DFT results

CdTe (F-43m) with Cl on 3.12% of the Te sites (4.5×10²⁰ cm⁻³), periodic array of neutral dopants, at the undoped r2SCAN+rVV10 lattice, no spin-orbit coupling by LAK on r²SCAN geometries (remark: not checked against measurements; the sampled k-points may miss some valleys) -> Fermi level position above the CBM (pristine host, same electron density, compensating jellium) 0.967 eV
α-Ga$_2$O$_3$:Ge (R-3c) with 1.56% of Ga replaced by Ge (6.5 × 10^20 cm^-3), periodic dopants in the neutral charge state, lattice vectors of the r2SCAN-relaxed undoped host, spin-orbit effects omitted by TASK on r²SCAN geometries (remark: not checked against measurements) -> Fermi level position above the CBM (pristine host, same electron density, compensating jellium) 0.825 eV
3C-SiC (F-43m) with O on 3.12% of the C sites (1.5×10²¹ cm⁻³), periodic array of neutral dopants, at the undoped r2SCAN lattice, site symmetry 3m, no spin-orbit coupling by TASK on r²SCAN geometries (remark: not checked against measurements; another form is close in energy, and other methods may prefer it) -> rigid-band E$_F$ − E$_{CBM}$ of the pure host at equal electron concentration 1.031 eV, N(E$_F$) of the undoped host with rigid bands filled to the same electron concentration 5.2e+21 per eV per cm³
W-doped InGaZnO$_4$ (R3m, 6.25% of Zn sites, 7.7×10²⁰ cm⁻³), Ga, Zn in separate layers, ordered array of neutral dopants, undoped-host r2SCAN cell, site point group 3m, SOC off by r²SCAN (remark: not checked against measurements) -> E$_F$ − E$_C$ 1.402 eV
ZnO:As (P63mc, [As] = 2.6×10²¹ cm⁻³, 6.25% of Zn sites), q = 0 dopants in a periodic supercell, undoped-host r2SCAN lattice parameters, site symmetry C$_s$, scalar-relativistic by HSE06 on r²SCAN geometries (remark: not checked against measurements) -> rigid-band E$_F$ − E$_{CBM}$ of the pure host at equal electron concentration 1.760 eV, N(E$_F$) of the undoped host with rigid bands filled to the same electron concentration 3.1e+21 per eV per cm³
S-doped GaSb (F-43m, 6.25% of Sb sites substituted, 1.1×10²¹ cm⁻³), periodic dopant array, charge state q = 0, cell fixed to the undoped r2SCAN+rVV10 lattice, no SOC by r²SCAN (remark: not checked against measurements) -> rigid-band E$_F$ − E$_{CBM}$ of the pure host at equal electron concentration 0.659 eV, N(E$_F$) of the undoped host with rigid bands filled to the same electron concentration 6.5e+21 per eV per cm³
Hf-doped InGaZnO$_4$ (R3m, 4% of In sites, 4.9×10²⁰ cm⁻³), Ga, Zn in separate layers, ordered array of neutral dopants, undoped-host r2SCAN cell, site point group 3m, SOC off by r²SCAN (remark: not checked against measurements; another form is close in energy, and other methods may prefer it) -> Fermi level position above the CBM (pristine host, same electron density, compensating jellium) 0.789 eV
F-doped InGaZnO$_4$ (R3m, 1% of O sites, 4.9×10²⁰ cm⁻³), layered host with Ga and Zn in separate planes, neutral periodic dopants, site surrounded by 1 Ga and 3 Zn, undoped r2SCAN lattice kept, Wyckoff site symmetry 3m, no SOC by r²SCAN (remark: not checked against measurements; another form is close in energy, and other methods may prefer it) -> E$_F$ − E$_C$ 0.783 eV
cerium-doped R3m InGaZnO$_4$ with a dopant concentration of 1.4×10²¹ cm⁻³ (11.1% of the zinc sites), host crystal with unmixed Ga and Zn layers at its undoped r2SCAN lattice constants, regularly spaced neutral dopants, without spin-orbit effects by HSE06 on r²SCAN geometries (remark: not checked against measurements; the Fermi level is uncertain) -> E$_F$ − E$_C$ 1.330 eV
α-Ga$_2$O$_3$ (R-3c) doped with Cl on 4.17% of the O sites (2.6×10²¹ cm⁻³), periodic dopants in the neutral charge state, lattice vectors of the r2SCAN-relaxed undoped host, spin-orbit effects omitted by TASK on r²SCAN geometries (remark: not checked against measurements) -> Fermi level position above the CBM (pristine host, same electron density, compensating jellium) 1.740 eV
BP (F-43m) with Se on 3.12% of the P sites (1.3×10²¹ cm⁻³), periodic array of neutral dopants, at the undoped r2SCAN lattice, no spin-orbit coupling by HSE06 on r²SCAN geometries (remark: not checked against measurements) -> E$_F$ − E$_C$ 0.291 eV
In$_2$O$_3$:Ta (Ia-3, [Ta] = 4.8×10²⁰ cm⁻³, 1.56% of In sites), periodically repeated neutral dopants, site with 6 O neighbors and point symmetry 2, r2SCAN lattice constants of the pristine host, no SOC by LAK on r²SCAN geometries (remark: not checked against measurements; another form is close in energy, and other methods may prefer it) -> rigid-band E$_F$ − E$_{CBM}$ of the pure host at equal electron concentration 1.172 eV, N(E$_F$) of the undoped host with rigid bands filled to the same electron concentration 1.6e+21 per eV per cm³
heavily doped ZnTe (F-43m) with 3.12% substitution of Zn by Al ([Al] = 5.6×10²⁰ cm⁻³), periodic dopant array, charge state q = 0, cell fixed to the undoped r2SCAN+rVV10 lattice, no SOC by TASK on r²SCAN geometries (remark: not checked against measurements) -> rigid-band E$_F$ − E$_{CBM}$ of the pure host at equal electron concentration 0.473 eV, N(E$_F$) of the undoped host with rigid bands filled to the same electron concentration 3.8e+21 per eV per cm³
Al-doped ZnTe (F-43m, 6.25% of Zn sites substituted, 1.1×10²¹ cm⁻³), periodic dopant array, charge state q = 0, cell fixed to the undoped r2SCAN+rVV10 lattice, no SOC by HSE06 on r²SCAN geometries (remark: not checked against measurements; the sampled k-points may miss some valleys) -> Fermi level position above the CBM (pristine host, same electron density, compensating jellium) 0.724 eV
rhenium-doped R3m InGaZnO$_4$ with a dopant concentration of 1.4×10²¹ cm⁻³ (11.1% of the zinc sites), layer-segregated Ga–Zn crystal, periodic neutral dopants, host r2SCAN lattice, Wyckoff site symmetry 1, SOC off by r²SCAN (remark: not checked against measurements; another form is close in energy, and other methods may prefer it) -> Fermi level position above the CBM (pristine host, same electron density, compensating jellium) 1.344 eV
heavily doped BAs (F-43m) with 1.56% substitution of B by Ge ([Ge] = 5.7×10²⁰ cm⁻³), periodic dopants in the neutral charge state, lattice vectors of the r2SCAN-relaxed undoped host, spin-orbit effects omitted by TASK on r²SCAN geometries (remark: not checked against measurements) -> rigid-band E$_F$ − E$_{CBM}$ of the pure host at equal electron concentration 0.205 eV, N(E$_F$) of the undoped host with rigid bands filled to the same electron concentration 4.4e+21 per eV per cm³
cubic ZnS (F-43m) doped with Br on 1.56% of the S sites (4.0×10²⁰ cm⁻³), periodic dopants in the neutral charge state, lattice vectors of the r2SCAN-relaxed undoped host, spin-orbit effects omitted by r²SCAN (remark: not checked against measurements) -> E$_F$ − E$_C$ 0.727 eV
P-3m1 HfS$_2$ doped with 1.7×10^21 cm^-3 Br on S sites (5.56% substitution), bulk layered material, ordered neutral dopants, lattice constants fixed at pristine r2SCAN+rVV10 values, SOC neglected by TASK on r²SCAN+rVV10 geometries (remark: not checked against measurements) -> Fermi level position above the CBM (pristine host, same electron density, compensating jellium) 0.189 eV
GaN:Hf (P63mc, [Hf] = 2.7×10²¹ cm⁻³, 6.25% of Ga sites), periodic dopants in the neutral charge state, lattice vectors of the r2SCAN-relaxed undoped host, spin-orbit effects omitted by r²SCAN (remark: not checked against measurements) -> Fermi level position above the CBM (pristine host, same electron density, compensating jellium) 1.897 eV
GaAlAs2 (P-4m2) with S on 3.12% of the As sites (6.8×10²⁰ cm⁻³), ordered alloy, periodic array of neutral dopants, at the undoped r2SCAN lattice, no spin-orbit coupling by r²SCAN (remark: not checked against measurements; the sampled k-points may miss some valleys) -> E$_F$ − E$_C$ 0.450 eV
heavily doped ZnSe (F-43m) with 1.56% substitution of Se by Cl ([Cl] = 3.4×10²⁰ cm⁻³), periodic dopants in the neutral charge state, lattice vectors of the r2SCAN-relaxed undoped host, spin-orbit effects omitted by TASK on r²SCAN geometries (remark: not checked against measurements) -> Fermi level position above the CBM (pristine host, same electron density, compensating jellium) 0.770 eV
heavily doped InSb (F-43m) with 3.12% substitution of In by Si ([Si] = 4.5×10²⁰ cm⁻³), periodic dopant array, charge state q = 0, cell fixed to the undoped r2SCAN+rVV10 lattice, no SOC by TASK on r²SCAN geometries (remark: not checked against measurements; the sampled k-points may miss some valleys) -> Fermi level position above the CBM (pristine host, same electron density, compensating jellium) 0.991 eV
ZnO:Tl (P63mc, [Tl] = 2.6×10²¹ cm⁻³, 6.25% of Zn sites), periodic dopants in the neutral charge state, lattice vectors of the r2SCAN-relaxed undoped host, spin-orbit effects omitted by r²SCAN (remark: not checked against measurements) -> rigid-band E$_F$ − E$_{CBM}$ of the pure host at equal electron concentration 1.769 eV, N(E$_F$) of the undoped host with rigid bands filled to the same electron concentration 3.3e+21 per eV per cm³
AlAs (F-43m) with S on 1.56% of the As sites (3.4×10²⁰ cm⁻³), periodic array of neutral dopants, at the undoped r2SCAN lattice, no spin-orbit coupling by r²SCAN (remark: not checked against measurements) -> rigid-band E$_F$ − E$_{CBM}$ of the pure host at equal electron concentration 0.218 eV, N(E$_F$) of the undoped host with rigid bands filled to the same electron concentration 2.6e+21 per eV per cm³
As-doped SnO$_2$ (P42/mnm, 2.08% of Sn sites substituted, 5.7×10²⁰ cm⁻³), periodic dopants in the neutral charge state, lattice vectors of the r2SCAN-relaxed undoped host, spin-orbit effects omitted by LAK on r²SCAN geometries (remark: not checked against measurements) -> rigid-band E$_F$ − E$_{CBM}$ of the pure host at equal electron concentration 0.861 eV, N(E$_F$) of the undoped host with rigid bands filled to the same electron concentration 1.2e+21 per eV per cm³
In$_2$O$_3$ (cubic, Ia-3) with 4.17% I occupancy of the O sublattice (1.9×10²¹ cm⁻³), periodic dopants in the neutral charge state, lattice vectors of the r2SCAN-relaxed undoped host, spin-orbit effects omitted by TASK on r²SCAN geometries (remark: not checked against measurements) -> rigid-band E$_F$ − E$_{CBM}$ of the pure host at equal electron concentration 1.593 eV, N(E$_F$) of the undoped host with rigid bands filled to the same electron concentration 2.4e+21 per eV per cm³
heavily doped ZnTe (F-43m) with 3.12% substitution of Te by I ([I] = 5.6×10²⁰ cm⁻³), periodic dopant array, charge state q = 0, cell fixed to the undoped r2SCAN+rVV10 lattice, no SOC by HSE06 on r²SCAN geometries (remark: not checked against measurements) -> rigid-band E$_F$ − E$_{CBM}$ of the pure host at equal electron concentration 0.616 eV, N(E$_F$) of the undoped host with rigid bands filled to the same electron concentration 3.4e+21 per eV per cm³
SnO2 (P42/mnm) with P on 2.08% of the Sn sites (5.7×10²⁰ cm⁻³), periodic array of neutral dopants, at the undoped r2SCAN lattice, no spin-orbit coupling by LAK on r²SCAN geometries (remark: not checked against measurements) -> Fermi level position above the CBM (pristine host, same electron density, compensating jellium) 0.862 eV
BN in the cubic F-43m structure with 1.56% of the N atoms replaced by O (1.3×10²¹ cm⁻³), periodic dopants in the neutral charge state, lattice vectors of the r2SCAN-relaxed undoped host, spin-orbit effects omitted by r²SCAN (remark: not checked against measurements; the Fermi level is uncertain) -> E$_F$ − E$_C$ 0.322 eV
MgZnO2 (Pmc21) with Al on 6.25% of the Mg sites (1.3×10²¹ cm⁻³), ordered alloy, periodic array of neutral dopants, at the undoped r2SCAN lattice, no spin-orbit coupling by TASK on r²SCAN geometries (remark: not checked against measurements) -> Fermi level position above the CBM (pristine host, same electron density, compensating jellium) 1.032 eV
GaN (P63mc) with Zr on 6.25% of the Ga sites (2.7×10²¹ cm⁻³), periodic array of neutral dopants, at the undoped r2SCAN lattice, no spin-orbit coupling by TASK on r²SCAN geometries (remark: not checked against measurements; dopant states pin the Fermi level, so the carrier count is an estimate) -> rigid-band E$_F$ − E$_{CBM}$ of the pure host at equal electron concentration 1.498 eV, N(E$_F$) of the undoped host with rigid bands filled to the same electron concentration 2.3e+21 per eV per cm³
heavily doped ZnSe (F-43m) with 3.12% substitution of Se by Cl ([Cl] = 6.9×10²⁰ cm⁻³), periodic dopants in the neutral charge state, lattice vectors of the r2SCAN-relaxed undoped host, spin-orbit effects omitted by r²SCAN (remark: not checked against measurements; the sampled k-points may miss some valleys) -> E$_F$ − E$_C$ 1.127 eV